First-principles data

Compound & System & Functional & Remark & Result \\
\hline
clean copper (111) surface & reaction Ru(chd)(CO)3 → Ru(CO)3* + chd* (Ru(chd)(CO)3 = tricarbonyl(1,3-cyclohexadiene)ruthenium) at a full inhibitor layer of pyridine (bound by pyridine → C5H4N* + ½ H2; 4.7 per nm²), less one molecule per cell,, slab cell with a surface area of 1.48 nm² & rev-vdW-DF2//r2SCAN+rVV10 & not checked against measurements; the inhibitors move aside, over an unknown barrier & ΔE$_{rxn}$ (separated reactants → adsorbed products) -0.23 eV \\
amorphous HfO2 with 6.7 OH per nm² & reaction O-H* + Hf(NMe2)4 → O-Hf(NMe2)3* + HNMe2 (Hf(NMe2)4 = tetrakis(dimethylamido)hafnium) at a full inhibitor layer of imidazole (bound by imidazole + OH* → C3H3N2* + H2O; 3.3 per nm²), less one molecule per cell,, 1.19 nm² cell & HSE06-D3(BJ)//r2SCAN+rVV10 & not checked against measurements; one patch of a glass that a learned potential made & ΔE$_{rxn}$ (separated reactants → adsorbed products) -1.78 eV; reaction energy between isolated reactants and isolated products -1.28 eV \\
OH-terminated amorphous SiO$_{2}$ (4.1 OH nm⁻²) & reaction O-H* + AlHMe2 → O-AlHMe* + CH4 (AlHMe2 = hydridodimethylaluminium), slab cell with a surface area of 1.45 nm² & optB88-vdW//r2SCAN+rVV10 & not checked against measurements; one patch of a glass that a learned potential made; the slab has a lower form & reaction energy between isolated reactants and isolated products -2.78 eV \\
pristine TiN(100) & reaction ZrCp(NMe2)3 → Zr(C5H5)(NMe2)2* + NMe2* (ZrCp(NMe2)3 = (cyclopentadienyl)tris(dimethylamido)zirconium), slab cell with a surface area of 1.16 nm² & optB88-vdW//r2SCAN+rVV10 & not checked against measurements & ΔE$_{rxn}$ (separated reactants → adsorbed products) -2.70 eV \\
clean tungsten (110) surface & reaction AlMe3 → C3H8Al* + H* (by C-H scission; AlMe3 = trimethylaluminium) at a full inhibitor layer of butanethiol (bound by BuSH → C4H9S* + ½ H2; 6.1 per nm²), less one molecule per cell,, slab cell with a surface area of 1.48 nm² & r2SCAN+rVV10 & not checked against measurements; other bonds change too; the inhibitors move aside, over an unknown barrier; the reference layer relaxed to a lower form & ΔE$_{rxn}$ (separated reactants → adsorbed products) -1.67 eV \\